1. Ta₂WO₈ in No. 8, in the unit cell of V₂WO₈: DFT-PBEsol lowest ω_opt(Γ) (< 0 if imaginary) -114.7 cm^-1, direction-averaged optical dielectric constant 4.937, polarization-averaged long-wavelength refractive index 2.222
2. Pt₂Au₃ in No. 166, -2% equibiaxial strain in (0001): optB86b-vdW density of states N(E) averaged over approximately E_F ± 0.2 eV 0.442 states/eV per atom
3. NaAuCdS₂ in No. 156: PET-OMat-S (machine-learned potential) (remark: without LO-TO splitting) highest-frequency Γ mode without LO–TO splitting 229 cm^-1
4. CsNaH2 in R3m: MACE-MPA-0 (machine-learned potential) atomic volume 22.0 Å³/atom
5. CsMg₄P₂As in No. 123: SevenNet-0+D3(BJ) (machine-learned potential) (remark: without LO-TO splitting) highest-frequency Γ mode without LO–TO splitting 323 cm^-1
6. Al₂PSb in No. 12, in the unit cell of Ga₂PSb: PET-OMat-S (machine-learned potential) (remark: without LO-TO splitting) highest-frequency Γ mode without LO–TO splitting 302 cm^-1
7. Be₂Zn₂Te₃S in No. 6: SG4 E_f -0.40 eV/atom
8. Ti₄ZnInN₂ in No. 187, -1% [11̄00] uniaxial strain: LAK density of states N(E) averaged over approximately E_F ± 0.2 eV 0.450 states/eV per atom
9. NiIn₂ in No. 225: DFT (r2SCAN) (remark: without LO-TO splitting) highest-frequency Γ mode without LO–TO splitting 178 cm^-1
10. SrSiF in No. 166: DFT (r2SCAN) ρ 3.715 g/cm^3, average nearest-neighbor distance ⟨d_NN⟩ 2.475 Å, cell parameter a 3.997 Å, lattice parameter c 26.11 Å, average distance from the Si site to its first coordination shell 2.463 Å
11. Pd5ZnSe in P4/mmm: DFT-PBEsol E_f -0.33 eV/atom
12. SbInSe3 in R3c: vdW-DF electron effective mass m* 0.76 m0
13. IrPdSi₂ in No. 26: DFT (r2SCAN) electron-phonon coupling constant λ 0.385, electron mean free path (EMFP) at 300 K 6.505 nm
14. Ba₄Tl₃InBiAs₃ in No. 8: DFT (LDA) (remark: doubtful: it includes the strain energy of another functional's geometry) enthalpy of mixing ΔH_mix from the Cm end members Ba₄Tl₃InAs₄ and Ba₄Tl₃InBi₄ 9.509 meV per atom
15. KLi₂As in No. 166: DFT (LDA) atomic volume 21.9 Å³/atom
16. Al₆TeO₁₂ in No. 148: DFT (r2SCAN) hole effective mass m_h* harmonically averaged over directions 1.166 m0, arithmetic mean of the Voigt and Reuss shear moduli 123.5 GPa, Hill Young's modulus E_H 315.2 GPa, elastic stiffness constant C11 404.1 GPa, elastic stiffness constant C12 140.2 GPa
17. Y₄AgAl₃ in No. 139: r2SCAN+D3(BJ)-ATM atomic volume 23.4 Å³/atom
18. Au₂Si in No. 63: r2SCAN+rVV10 (remark: doubtful: it includes the strain energy of another functional's geometry) E_f 0.10 eV/atom
19. V₂Pt₃Zn in No. 123: DFT (r2SCAN) E_f -0.62 eV/atom
20. Li₃ClIBr in No. 9: PET-OMAD-S (machine-learned potential) arithmetic mean of the Voigt and Reuss shear moduli 5.96 GPa, Hill Young's modulus E_H 16.25 GPa, highest Γ-point phonon frequency of the simulation cell 364.2 cm^-1, enthalpy of mixing ΔH_mix from the Imm2 end members Li₃ClI₂ and Li₃ClBr₂ 2.431 meV per atom, VRH Poisson's ratio 0.363, longitudinal acoustic velocity (polycrystalline average) 3.089 km/s
21. ZnCu3O4 in Pmm2: r2SCAN+rVV10 E_f -0.89 eV/atom
22. Y₂SnGe in No. 6: rev-vdW-DF2 density of states N(E) averaged over approximately E_F ± 0.4 eV 0.540 states/eV per atom, enthalpy of mixing ΔH_mix from the Cmcm end members YSn and YGe 26.26 meV per atom
23. β-bismuth tetratitanate: MACE-MPA-0 (machine-learned potential) E_f -2.70 eV/atom
24. NbRu₂RhAl₂ in No. 99: DFT-PBEsol lowest ω_opt(Γ) (< 0 if imaginary) 111.5 cm^-1
25. hexagonal GST147, +2.4% [11̄00] uniaxial strain: r2SCAN+rVV10 (remark: without LO-TO splitting) highest-frequency Γ mode without LO–TO splitting 171 cm^-1
26. rutile iridium dioxide, -3% [001] uniaxial strain: DFT (r2SCAN) intrinsic resistivity at 300 K 8.9 micro-ohm cm; vs measured: unstrained IrO2 (rutile, P42/mnm): resistivity = 35 μΩ cm (bulk)
27. Ca2CuO2Br in R-3m, on the lattice of Ca2CuO2Cl: DFT (r2SCAN) average nearest-neighbor distance ⟨d_NN⟩ 2.147 Å, mean Br-site bond distance (CN = 6) 3.022 Å
28. CaGa₂S₂Te₂ in No. 5: AK13 hole effective mass m_h* harmonically averaged over directions 0.769 m0
29. Rb₃K₂AgBi₂ in No. 166: DFT-PBEsol (remark: doubtful: the gap is so narrow that the bands may be inverted) hole effective mass m_h* harmonically averaged over directions 0.790 m0
30. Sn₂Si₃C₄Ge in No. 160, at 1.5 gigapascals: DFT (LDA) atomic volume 13.8 Å³/atom
31. Sr₃Be₃Sb₂AsH₃ in No. 146: HISS+SOC calculated energy gap 2.15 eV
32. Rb₂SnBrCl₃I₂ in No. 42: SevenNet-0 (machine-learned potential) E_f -1.34 eV/atom